First-principles data

TASK predicts that RbMnBiCl<sub>6</sub> in P312 has a net magnetization of 0.56 μ_B/atom.
rVV10 gives NiTa<sub>2</sub>Cl<sub>12</sub> in P-1 a net magnetization of 0.13 μ_B/atom.
PBEsol predicts that LiTiRhSn in F-43m has a cell length a of 6.220 Å, a mass per unit volume of 7.631 g/cm3 and a mean nearest-neighbour (NN) spacing of 2.693 Å.
PBEsol predicts that KAuH<sub>3</sub> in I4/mmm has a static dielectric constant ε<sub>0</sub> of 13.5.
MACE-MPA-0 (machine-learned potential) gives Mn<sub>3</sub>Pd in Imm2 an atomic volume of 13.6 Å³/atom.
HSE06 predicts that Ag<sub>2</sub>CuAl in P4/mmm (remark: doubtful: it relaxed to a cell whose proportions differ from the given one's by over 8%) has a ΔE<sub>f</sub> of -0.05 eV/atom.
r2SCAN+D3(BJ) gives TiSn<sub>2</sub>NbS<sub>8</sub> in P3m1 a bulk modulus of 40 GPa.
PBEsol gives FeGe<sub>2</sub> in I4/mcm (-1.5% uniaxial strain along [001]) a near-Fermi-level density of states (DOS, window half-width ≈ 0.2 eV) of 0.472 states/eV per atom, a spin polarization near E<sub>F</sub> of -25.71 %, a largest atomic spin magnetic moment of 1.168 Bohr magnetons, a strain energy of 2.822 meV per atom and a uniaxial normal stress (compression negative) of -4.382 GPa. Experimentally, unstrained FeGe2 (I4/mcm) has an ordered moment of 1 μB (for Fe, 4.2 K, approximate).
r2SCAN predicts that Na4AuI5 in R-3m has a theoretical E<sub>gap</sub> of 1.86 eV.
LDA predicts that C<sub>8</sub>H<sub>6</sub>Se<sub>2</sub> in P2<sub>1</sub>/c (at 2 GPa) has a theoretical E<sub>gap</sub> of 2.00 eV.
LDA gives dhcp Co (spins ferromagnetic) a net magnetization of 1.55 μ_B/atom. Experiment gives Co (phase not stated) a saturation moment per atom of 1.72 μB (saturation, low temperature).
PBEsol gives Zr3TiHf2Ge4 in Amm2 a ΔE<sub>f</sub> of -0.83 eV/atom.
PBEsol predicts that Zn6S5Se in R3m has a theoretical E<sub>gap</sub> of 1.56 eV.
HSE06+D3(BJ) predicts that Ti2NbS3Te3 in P3m1 (remark: doubtful: it includes the strain energy of another functional's geometry) has a ΔE<sub>f</sub> of -1.03 eV/atom.
PET-OMat-S (machine-learned potential) gives Na2LiCa6N3Te3 in C2/m a ΔE<sub>f</sub> of -1.03 eV/atom.
mTASK gives Bi<sub>2</sub>SiN<sub>2</sub>O<sub>2</sub> in P-3m1 (on the lattice of Bi2CN2O2) an electron effective mass m* of 0.71 m_0.
PBEsol predicts that InYPo<sub>2</sub> in R-3m has a ΔE<sub>f</sub> of -0.72 eV/atom.
HSE06@PBE gives SnGe<sub>2</sub>SiO<sub>8</sub> in Cmmm (+0.8% uniaxial strain along [010]) a theoretical E<sub>gap</sub> of 3.73 eV.
MACE-MPA-0 (machine-learned potential) gives Ti<sub>7</sub>CoCu<sub>8</sub> in Pmm2 (+1.5% uniaxial strain along [001]) a strain energy of 0.853 meV per atom and a uniaxial normal stress (compression negative) of 1.258 GPa.
DD-RSH-CAM gives C<sub>14</sub>H<sub>8</sub>Fe<sub>2</sub>N<sub>6</sub>O<sub>4</sub>S<sub>4</sub> in P-1 a net magnetization of 0.05 μ_B/atom.
r2SCAN+D4 predicts that C2H5F6N2As in P21/c has a static dielectric constant ε<sub>0</sub> of 4.8.
r2SCAN predicts that VHf2TaSi4 in Pmmm (at 6 GPa) has a near-Fermi-level density of states (DOS, window half-width ≈ 0.2 eV) of 0.433 states/eV per atom.
r2SCAN+rVV10 gives W3Se2Te4 in P-6m2 (+2% biaxial strain in the (0001) plane, other dimensions held) a strain energy of 10.63 meV per atom and an average in-plane stress (tensile positive) of 3.354 GPa.
PET-OMat-S (machine-learned potential) gives Rb4ZrTiAs4 in I222 a ΔE<sub>f</sub> of -0.65 eV/atom.